Computed values

According to r2SCAN+D4, Hf4C2NCl2 (P-3m1) has a net moment of 0.00 μB/atom.